NaAlGe (P4/nmm), (100) surface, 12.4 Å film
functional: GGA-PBEsol
WF: 3.3 eV

Zn5S2Se2Te(010) slab (#44), d_slab = 6.0 Å
functional: GGA-PBEsol
avg. NN distance rNN: 2.359 angstrom
minimum distance between any two atoms: 2.274 angstrom

CdSnSeTe (R3m), (11-20) surface, 8.5 Å film
functional: LDA
remark: doubtful: it includes the strain energy of another functional's geometry
surface energy per unit area: 0.4 J/m²

cubic boron nitride
functional: GGA-PBEsol
lattice parameter a: 3.607 angstrom
mass per unit volume: 3.511 g/cm3
avg. NN distance rNN: 1.562 angstrom
minimum distance between any two atoms: 1.562 angstrom
lab value: a = 3.62 Å (zincblende, 298 K), density 3.49 g/cm³ (cubic (c-BN))

Mg3ZnO4 (R-3m), (11-20) surface, 7.5 Å film
functional: GGA-PBEsol
calculated band gap: 1.4 eV

Ga2AlP2As (P3m1), Se substituting for As, 1 in 4
functional: GGA-PBEsol
ΔE_sub: 0.2 eV

In3GaO6 (#146), V_O^{0} (site 2 of 2), 40-site supercell
functional: HSE03
calculated maximum bandgap in the neighbourhood of the Fermi energy: 1.656 eV
calculated gap between the highest occupied and lowest unoccupied levels: 1.656 eV

face-centered cubic gold(111) slab, d_slab = 7.1 Å
functional: GGA-PBEsol
remark: doubtful
DOS within ~0.2 eV of EF: 0.313 states/eV per atom

Cs2Rb2Cl3Br (#25), Rb_i^{0}, in-plane biaxial strain of +0.8%, (100)-oriented ({110} in the tetragonal setting), supercell size 32 atoms, elemental reference states
functional: GGA-PBEsol
remark: doubtful: it includes the strain energy of another functional's geometry
formation energy: 1.9 eV

TaNbC2, (110) thin film, t_film ≈ 11 Å, surface ∥ parent {100}_cubic
functional: PW91
WF: 3.5 eV

ScNbB2(100) slab (#31), d_slab = 4.7 Å
functional: GGA-PBE
calculated band gap: 0.0 eV

HfZrO4 (HZO) (#115)
functional: PBE0@PBE
calculated maximum bandgap in the neighbourhood of the Fermi energy: 6.990 eV
calculated gap between the highest occupied and lowest unoccupied levels: 6.990 eV

Ge3SiO8 (#5)
functional: HSE06
calculated maximum bandgap in the neighbourhood of the Fermi energy: 5.847 eV
calculated gap between the highest occupied and lowest unoccupied levels: 5.847 eV

InBeN (#64)
functional: GGA-PBEsol
DOS within ~0.4 eV of EF: 0.096 states/eV per atom

V3Si4As2 (#21)
functional: GGA-PBEsol
DOS within ~0.2 eV of EF: 0.395 states/eV per atom

BaNi2P2 (#139)
functional: MACE-MPA-0 (machine-learned potential)
average volume per atom: 19 A^3/atom